First-principles data

compound  system  theory  remark  result
near-interface N_O in an a-SiO₂/a-InGaZnO₄ stack  a-InGaZnO₄ side of interface 1, d = 6.5 Å  TASK  one site in one model; includes a wider rearrangement of the stack; an unsure charge correction; the same calculation in HSE06 missed its lab check  ε(+5/+4) − E_VBM, a-InGaZnO₄ 1.11 eV; ε(+4/-1) − E_VBM, a-InGaZnO₄ 1.26 eV
Al_Ga with added F near the a-HfO₂/a-InGaZnO₄ interface  a-InGaZnO₄ side of interface 1, d = 2.9 Å  r2SCAN  one site in one model; involves a charge at which the stack's own anions bond to each other; its depth differs with its charge; the same calculation in HSE06 missed its lab check  ε(+1/-1) − E_VBM, a-InGaZnO₄ 0.44 eV